Task: estimate the r2SCAN+D3(BJ) result for trigonal Al₆P₂AsSb₃ in P3m1, no. 156 (ε_biax = -1.5% in the (112̄0) plane).
Answer: E(ε) − E(0) 5.055 meV per atom and average in-plane stress (σxx + σyy)/2 (tensile > 0) -2.182 GPa

Q: What does mBEEF give for tetragonal Ag₃BiTe₄ in I4/mmm, no. 139 (remark: doubtful: it includes the strain energy of another functional's geometry)?
A: The enthalpy of formation is -0.05 eV per atom.

Q: What does DFT-r2SCAN give for tetragonal Ga₅N₄As in I4̄m2, no. 119 (same cell size and shape as Al₅N₄As) (remark: without LO-TO splitting)?
A: The highest Γ-point phonon frequency is 694 cm⁻¹.

Task: estimate the r2SCAN+D3(BJ) result for SrCu2Te2 in I4/mmm (-1.2% uniaxial strain along [100]).
Answer: computed lowest direct bandgap 0.657 eV